DFT results

Task: estimate the LAK on r²SCAN geometries result for an In atom (bonded to 5 O; 3.07 Å from the defect) at interstitial H (charge -1; as a hydroxyl; nearest metals Ga at 2.4 Å, Zn at 2.5 Å, Ga at 2.6 Å, Zn at 2.6 Å and Zn at 3.0 Å) in low-density amorphous InGaZnO₄ (5.24 g/cm³) (remark: such values missed their lab check, which had only other elements; a learned potential made the glass; metals trap two of the electrons, and in HSE06 such forms are almost never as stable as charge +1; includes a lasting rearrangement of the glass).
Answer: nuclear quadrupole interaction constant C_Q(¹¹⁵In) -215 MHz